Simulation summary

1. TiSi2 [Cmcm], Nb-on-Ti substitution (Nb_Ti): r2SCAN partial charge on niobium from Bader analysis 0.90 e, local magnetic moment on Nb 0 Bohr magnetons, Ω_rel 2.2 Å3, d_min(Nb-Si) 2.61 Å, d_min(Nb-Ti) 3.33 Å
2. W [Pm-3n], Nb diffusion by exchange with a vacancy, on the W sublattice, in a pair with one W vacancy: r2SCAN q_Bader(Nb) at the transition state 0.75 e, transition-state niobium magnetic moment 0 Bohr magnetons, transition-state relaxation volume -4.0 Å3, minimum Nb-W distance at the transition state 2.53 Å